DFT results

Compound  Space group  Functional  Result
CsAuPaS3  Cmcm  r²SCAN+rVV10  EFG V_zz (Cs) 7.42 ×10²¹ V/m²; cesium electric field gradient (EFG) asymmetry parameter 0.58; magnitude of C_Q(Cs) 0.615 MHz; max. NQR freq. (Cs) 0.127 MHz
FeTl2SbF6  P2_1/m  r²SCAN+U+rVV10  EFG V_zz (Tl) 7.62 ×10²¹ V/m²; thallium electric field gradient (EFG) asymmetry parameter 0.97; EFG V_zz (Fe) 15.1 ×10²¹ V/m²; iron electric field gradient (EFG) asymmetry parameter 0.13; EFG V_zz (Sb) -62.6 ×10²¹ V/m²; antimony electric field gradient (EFG) asymmetry parameter 0.05
Rb3TlPu2Te6  C2/m  r²SCAN+rVV10  EFG V_zz (Tl) -2.60 ×10²¹ V/m²; thallium electric field gradient (EFG) asymmetry parameter 0.86
Sn8Pt2Ni  P-1  r²SCAN  EFG V_zz (Ni) 2.14 ×10²¹ V/m²; nickel electric field gradient (EFG) asymmetry parameter 0.52; magnitude of C_Q(Ni) 8.38 MHz; max. NQR freq. (Ni) 4.37 MHz
Ba6Si5N2  Pmmn  r²SCAN  EFG V_zz (N) 1.72 ×10²¹ V/m²; nitrogen electric field gradient (EFG) asymmetry parameter 0.60; magnitude of C_Q(N) 0.849 MHz; max. NQR freq. (N) 0.764 MHz
Cd2Ge2AsP3  C2  r²SCAN  EFG V_zz (As) -18.1 ×10²¹ V/m²; arsenic electric field gradient (EFG) asymmetry parameter 0.73; magnitude of C_Q(As) 136 MHz; max. NQR freq. (As) 73.7 MHz
C7H6Cl2O3S  P-1  r²SCAN+rVV10  EFG V_zz (S) -26.2 ×10²¹ V/m²; sulfur electric field gradient (EFG) asymmetry parameter 0.67; magnitude of C_Q(S) 43.9 MHz; max. NQR freq. (S) 23.6 MHz
Zr2O  P-3m1  r²SCAN  EFG V_zz (Zr) 1.31 ×10²¹ V/m²; zirconium electric field gradient (EFG) asymmetry parameter 0.00; magnitude of C_Q(Zr) 5.60 MHz; max. NQR freq. (Zr) 1.68 MHz; EFG V_zz (O) -1.52 ×10²¹ V/m²; oxygen electric field gradient (EFG) asymmetry parameter 0.00
YLaSi3  Cmcm  r²SCAN  EFG V_zz (La) -3.03 ×10²¹ V/m²; lanthanum electric field gradient (EFG) asymmetry parameter 0.24; magnitude of C_Q(La) 15.1 MHz; max. NQR freq. (La) 3.22 MHz; EFG V_zz (Y) -0.42 ×10²¹ V/m²; yttrium electric field gradient (EFG) asymmetry parameter 0.96
Ti3VC4  I4/mmm  r²SCAN  EFG V_zz (V) -1.56 ×10²¹ V/m²; vanadium electric field gradient (EFG) asymmetry parameter 0.00; magnitude of C_Q(V) 1.96 MHz; max. NQR freq. (V) 0.421 MHz
Ta3ZrMg2N6  C2/m  r²SCAN  EFG V_zz (Mg) -0.25 ×10²¹ V/m²; magnesium electric field gradient (EFG) asymmetry parameter 0.07; magnitude of C_Q(Mg) 1.20 MHz; max. NQR freq. (Mg) 0.359 MHz; EFG V_zz (Zr) 2.88 ×10²¹ V/m²; zirconium electric field gradient (EFG) asymmetry parameter 0.43
Mn3GeCl8  R-3m  r²SCAN+U+rVV10  EFG V_zz (Mn) 1.05 ×10²¹ V/m²; manganese electric field gradient (EFG) asymmetry parameter 0.48; magnitude of C_Q(Mn) 8.38 MHz; max. NQR freq. (Mn) 2.41 MHz; EFG V_zz (Ge) 1.50 ×10²¹ V/m²; germanium electric field gradient (EFG) asymmetry parameter 0.00
YPtSn2  P4/nmm  r²SCAN  EFG V_zz (Y) 2.85 ×10²¹ V/m²; yttrium electric field gradient (EFG) asymmetry parameter 0.00
MnTi2GeO6  R3  r²SCAN+U  EFG V_zz (Mn) -0.31 ×10²¹ V/m²; manganese electric field gradient (EFG) asymmetry parameter 0.01; magnitude of C_Q(Mn) 2.51 MHz; max. NQR freq. (Mn) 0.753 MHz; EFG V_zz (Ge) -3.10 ×10²¹ V/m²; germanium electric field gradient (EFG) asymmetry parameter 0.00
HfRhPt  P63/mmc  r²SCAN  EFG V_zz (Hf) 12.3 ×10²¹ V/m²; hafnium electric field gradient (EFG) asymmetry parameter 0.00; magnitude of C_Q(Hf) 1000 MHz; max. NQR freq. (Hf) 214 MHz; EFG V_zz (Rh) 9.41 ×10²¹ V/m²; rhodium electric field gradient (EFG) asymmetry parameter 0.00
AlKCs2Cl6  Fm-3m  r²SCAN+rVV10  EFG V_zz (Cs) 0.00 ×10²¹ V/m²; EFG V_zz (K) 0.00 ×10²¹ V/m²; EFG V_zz (Al) 0.00 ×10²¹ V/m²; EFG V_zz (Cl) 10.0 ×10²¹ V/m²; chlorine electric field gradient (EFG) asymmetry parameter 0.00; magnitude of C_Q(Cl) 19.8 MHz
Sn5Nb6La  R-3m  r²SCAN  EFG V_zz (La) -4.26 ×10²¹ V/m²; lanthanum electric field gradient (EFG) asymmetry parameter 0.00; magnitude of C_Q(La) 21.2 MHz; max. NQR freq. (La) 4.55 MHz
double perovskite TiCa2SiO6  -  r²SCAN  EFG V_zz (Ca) 0.00 ×10²¹ V/m²; EFG V_zz (Ti) 0.00 ×10²¹ V/m²; EFG V_zz (Si) 0.00 ×10²¹ V/m²; EFG V_zz (O) 4.97 ×10²¹ V/m²; oxygen electric field gradient (EFG) asymmetry parameter 0.00; magnitude of C_Q(O) 3.08 MHz
Au4Cs8HCl3  R-3m  r²SCAN+rVV10  EFG V_zz (H) 0.00 ×10²¹ V/m²; EFG V_zz (Cl) -0.22 ×10²¹ V/m²; chlorine electric field gradient (EFG) asymmetry parameter 0.75; magnitude of C_Q(Cl) 0.443 MHz; max. NQR freq. (Cl) 0.242 MHz
PdFeTi2  P4/mmm  r²SCAN  EFG V_zz (Ti) 0.16 ×10²¹ V/m²; titanium electric field gradient (EFG) asymmetry parameter 0.00; magnitude of C_Q(Ti) 0.937 MHz; max. NQR freq. (Ti) 0.201 MHz; EFG V_zz (Fe) 1.79 ×10²¹ V/m²; iron electric field gradient (EFG) asymmetry parameter 0.00
Sn3Ca7O2  Cmmm  r²SCAN  EFG V_zz (O) -0.92 ×10²¹ V/m²; oxygen electric field gradient (EFG) asymmetry parameter 0.50; magnitude of C_Q(O) 0.571 MHz; max. NQR freq. (O) 0.164 MHz
Ga9Ni2Sc3  Immm  r²SCAN  EFG V_zz (Ni) 0.31 ×10²¹ V/m²; nickel electric field gradient (EFG) asymmetry parameter 0.30; magnitude of C_Q(Ni) 1.22 MHz; max. NQR freq. (Ni) 0.619 MHz
SnHgRb2Te4  I-42m  r²SCAN+rVV10  EFG V_zz (Te) -45.6 ×10²¹ V/m²; tellurium electric field gradient (EFG) asymmetry parameter 1
Rb2BaPbBr6  P21/c  r²SCAN+rVV10  EFG V_zz (Rb) -2.13 ×10²¹ V/m²; rubidium electric field gradient (EFG) asymmetry parameter 0.60; magnitude of C_Q(Rb) 6.88 MHz; max. NQR freq. (Rb) 3.64 MHz; EFG V_zz (Ba) 1.55 ×10²¹ V/m²; barium electric field gradient (EFG) asymmetry parameter 0.63
FeRh6Pt  P-6m2  r²SCAN  EFG V_zz (Fe) 0.25 ×10²¹ V/m²; iron electric field gradient (EFG) asymmetry parameter 0.56
Ta6MnFe5  Immm  r²SCAN  EFG V_zz (Mn) 0.43 ×10²¹ V/m²; manganese electric field gradient (EFG) asymmetry parameter 0.38; magnitude of C_Q(Mn) 3.41 MHz; max. NQR freq. (Mn) 0.996 MHz
LuLiSe2  R-3m  r²SCAN  EFG V_zz (Li) 0.014 ×10²¹ V/m²; lithium electric field gradient (EFG) asymmetry parameter 0.00; magnitude of C_Q(Li) 0.013 MHz; max. NQR freq. (Li) 0.007 MHz; EFG V_zz (Lu) 0.31 ×10²¹ V/m²; lutetium electric field gradient (EFG) asymmetry parameter 0.00
barium platinate  P6_3mc  r²SCAN  EFG V_zz (Ba) 8.05 ×10²¹ V/m²; barium electric field gradient (EFG) asymmetry parameter 0.00; magnitude of C_Q(Ba) 45.9 MHz; max. NQR freq. (Ba) 23.0 MHz; EFG V_zz (O) -13.1 ×10²¹ V/m²; oxygen electric field gradient (EFG) asymmetry parameter 0.31
Al9Cu2Ca3  Immm  r²SCAN  EFG V_zz (Cu) -1.02 ×10²¹ V/m²; copper electric field gradient (EFG) asymmetry parameter 0.50; magnitude of C_Q(Cu) 5.42 MHz; max. NQR freq. (Cu) 2.82 MHz
Sn3Rh4Ca2Ge  P-4m2  r²SCAN  EFG V_zz (Ca) 0.59 ×10²¹ V/m²; calcium electric field gradient (EFG) asymmetry parameter 0.34; magnitude of C_Q(Ca) 0.582 MHz; max. NQR freq. (Ca) 0.123 MHz; EFG V_zz (Ge) -4.87 ×10²¹ V/m²; germanium electric field gradient (EFG) asymmetry parameter 0.00
Nb2CuTe4  P3m1  r²SCAN+rVV10  EFG V_zz (Cu) -2.71 ×10²¹ V/m²; copper electric field gradient (EFG) asymmetry parameter 0.00; magnitude of C_Q(Cu) 14.4 MHz; max. NQR freq. (Cu) 7.22 MHz
Sc3CuC4  Immm  r²SCAN  EFG V_zz (Cu) 2.58 ×10²¹ V/m²; copper electric field gradient (EFG) asymmetry parameter 0.58; magnitude of C_Q(Cu) 13.7 MHz; max. NQR freq. (Cu) 7.24 MHz; EFG V_zz (C) -1.85 ×10²¹ V/m²; carbon electric field gradient (EFG) asymmetry parameter 0.32